{"compound": "GaSc2N3", "space_group": "I4/mmm", "system": "at 3 GPa", "method": "M11", "calculated lowest direct bandgap [eV]": 6.992}
{"compound": "AgPS", "space_group": "Pnma", "system": "(001) biaxial strain, ε = +2.4%", "method": "PBEsol", "near-Fermi-level density of states (DOS, window half-width ≈ 0.4 eV) [states/eV per atom]": 0.094, "strain energy [meV atom⁻¹]": 5.822, "avg. in-plane stress (+ = tension) [GPa]": 1.857}
{"compound": "La3Ga", "space_group": "I4/mmm", "method": "PBEsol", "density ρ [g cm⁻³]": 7.225, "average nearest-neighbour interatomic distance [angstrom]": 3.367, "unit-cell edge length a [angstrom]": 4.762, "cell parameter along the c axis [angstrom]": 9.860, "average distance from the Ga site to its 12 nearest neighbors [angstrom]": 3.407}
{"compound": "AuKS3", "space_group": "C2/c", "method": "HSE06", "unit-cell edge length a [angstrom]": 6.460, "b-axis length [angstrom]": 12.44, "cell parameter along the c axis [angstrom]": 7.515, "density ρ [g cm⁻³]": 3.697, "average nearest-neighbour interatomic distance [angstrom]": 2.351, "lattice parameter β (conventional cell) [°]": 98.89}
{"compound": "Ru2TaV3", "space_group": "P4/mmm", "method": "SG4", "cell volume per atom [Å3/atom]": 14}
{"compound": "AgNa2RbO2", "space_group": "Pnnm", "method": "PBEsol", "bulk modulus B [GPa]": 34}
{"compound": "Sn2HfS2Se4", "space_group": "P3m1", "method": "TASK", "conduction-band effective mass [m₀]": 0.53}
{"compound": "TiZrHfTe6", "space_group": "R3", "method": "optB86b-vdW", "near-Fermi-level density of states (DOS, window half-width ≈ 0.4 eV) [states/eV per atom]": 0.466}
{"compound": "NbMnIrNi", "space_group": "Pmmm", "method": "MACE-MPA-0 (machine-learned potential)", "remark": "without LO-TO splitting", "highest optical phonon frequency at Γ [1/cm]": 253}
{"compound": "Ba4Cl3FAt4", "space_group": "I-42m", "method": "rVV10", "heat of formation [eV/atom]": -2.5}
{"compound": "Cs2Se (cesium selenide)", "space_group": "Fdd2", "method": "HSE06", "calculated VBM–CBM gap [eV]": 2.6}
{"compound": "Ni2Ti", "space_group": "Cmcm", "method": "AM05", "near-Fermi-level density of states (DOS, window half-width ≈ 0.4 eV) [states/eV per atom]": 0.860}
{"compound": "NbAg3S4", "space_group": "I-43m", "method": "DD-r²SCANH+SOC", "calculated lowest direct bandgap [eV]": 1.990}
{"compound": "Rh3BaB2", "space_group": "P6/mmm", "system": "(0001) in-plane biaxial strain of +2%, no out-of-plane cell relaxation", "method": "mBEEF", "near-Fermi-level density of states (DOS, window half-width ≈ 0.2 eV) [states/eV per atom]": 0.280, "strain energy [meV atom⁻¹]": 13.56, "avg. in-plane stress (+ = tension) [GPa]": 8.076}
{"compound": "IrTa", "space_group": "Pnma", "method": "r²SCAN", "electron-phonon coupling strength λ": 0.394, "electron mean free path at 300 K [nm]": 4.869}
{"compound": "GaInZn4O7", "space_group": "P6_3/mmc", "system": "(0001) biaxial strain, ε = -1.2%", "method": "r²SCAN", "ε_s": 10}
{"compound": "ScTi", "space_group": "P-6m2", "system": "3 + 3 superlattice", "method": "HSE06", "magnetic moment per atom [Bohr magnetons per atom]": 0.3}
{"compound": "CuIrSc2", "space_group": "Fm-3m", "system": "(110) biaxial strain, ε = +2.4%", "method": "MGGAC", "near-Fermi-level density of states (DOS, window half-width ≈ 0.2 eV) [states/eV per atom]": 0.539, "average electron speed at the Fermi level [10⁵ m/s]": 4.872}
{"compound": "PtVHfS6", "space_group": "P3m1", "method": "rVV10", "cell volume per atom [Å3/atom]": 20}
{"compound": "AgCuNb3", "space_group": "I4mm", "method": "AM05", "remark": "doubtful: it includes the strain energy of another functional's geometry", "E_mix (ref. Nb3Cu2 and Nb3Ag2, both I4/mmm) [meV atom⁻¹]": 8.001}
{"compound": "WV2HfO10", "space_group": "P4", "method": "HSE06", "wavenumber of the lowest-lying optical phonon at the Brillouin zone centre (negative if imaginary) [1/cm]": 49.00}
{"compound": "Mg2SiO4 (magnesium orthosilicate)", "space_group": "I-42d", "method": "HSE06+BSE", "E_b^exc of the direct-exciton ground state [eV]": 0.738, "first bright exciton energy E_X [eV]": 5.628, "real part of the complex refractive index at 589 nm with excitonic effects": 1.692, "experiment": "Mg2SiO4 (forsterite): refractive index 1.67 (at 589 nm, single value for birefringent crystal)"}
{"compound": "Cu4NiAl", "space_group": "P4/mmm", "method": "PBEsol", "remark": "doubtful: it relaxed to a cell whose proportions differ from the given one's by over 8%", "wavenumber of the lowest-lying optical phonon at the Brillouin zone centre (negative if imaginary) [1/cm]": 129.4}
{"compound": "ordered PtAl0.5Ga0.5Ge", "space_group": "P-4m2", "method": "HSE06", "cell volume per atom [Å3/atom]": 18}